Computed values

(100) K3F2Br surface (space group Immm), 12.8 Å thick film
functional: PET-MAD-S 1.6 (machine-learned potential)
surface energy: 0.33 J/m2